| compound | space group | system | functional | remark | result |
|---|---|---|---|---|---|
| (010)-oriented Se$_3$Y$_2$ surface | Fddd | - | r2SCAN+rVV10 | - | ionization energy 5.47 eV |
| Ag$_3$NdTe$_3$ | R-3 | - | DFT-r2SCAN | 4f moments left out | net moment 0.00 μB/atom |
| GeSiTe3 | P-31m | - | DFT-HSE06 | - | volume 30.1 Å³/atom |
| AuSnTe | Pca2$_1$ | - | DFT-r2SCAN | - | ratio of the second-greatest to the greatest of the three principal plasma energies 0.94; share of sunlight that a flat surface absorbs 42 %; transmittance of daylight through a film 10 nm thick 19 %; plasmonic quality −ε1/ε2 at 633 nm 0.00; reflectance at 633 nm 58 %; contrast of the reflectance between polarisations at 633 nm 3 points |
| NaCl-type RaSe | - | - | DFT-r2SCAN | - | depth of absorption at 30.4 nm by TDDFT 97.2 nm; depth of absorption at 58.4 nm by TDDFT 9.4 nm; reflectance at 30.4 nm by TDDFT 0.18 %; reflectance at 58.4 nm by TDDFT 10.8 % |
| Y3Al2 | P42/mnm | - | DFT-r2SCAN | - | bulk modulus 61 GPa |
| Cs$_2$S$_3$ | Cmc2$_1$ | - | HSE06+D3 | - | net moment 0.00 μB/atom |
| CdLi$_2$S$_8$Sn$_3$ | R-3m | without spin polarization | DFT-r2SCAN | - | shear modulus 25.3 GPa; Young's modulus 64.9 GPa |
| As$_4$Mg$_2$SiSn | I-4 | - | Boltzmann equation in r2SCAN | - | share of the lattice thermal conductivity that is tunnelling between modes at 300 K by the Boltzmann equation in r2SCAN 0.00 %; ratio of the best direction's lattice thermal conductivity to the worst's at 300 K by the Boltzmann equation in r2SCAN 1.01; lattice thermal conductivity in its worst direction at 300 K by the Boltzmann equation in r2SCAN 14.23 W/(m K); mean width of the phonons, as a share of their frequency, at 300 K by the Boltzmann equation in r2SCAN 0.60 %; mean lattice thermal conductivity at 300 K by the Boltzmann equation in r2SCAN 14.26 W/(m K) |
| CHg$_2$Th$_3$ | Pmmn | - | DFT-PBEsol | - | bulk modulus 84 GPa |
| MgS$_4$SnTl$_2$ | I-42m | - | DFT-r2SCAN | - | energy of formation -0.78 eV/atom |
| LiS$_4$Sc$_3$ | Cmmm | - | DFT-r2SCAN | - | phonon-limited resistivity at 300 K along the best direction 27.63 μΩ cm |
| YScSb | P4/nmm | (001) surface | r2SCAN+rVV10 | - | work function 2.74 eV |
| ScCrO4 | Cmmm | - | r2SCAN+U | - | net moment 0.17 μB/atom |
| Hf$_2$NZn | Cmcm | - | r2SCAN, with independent particles | - | film's extinction coefficient k at 248 nm 1.64; film's refractive index n at 248 nm 1.96 |
| In5SnSb3Te | P1 | - | DFT-r2SCAN | - | energy of formation -0.24 eV/atom |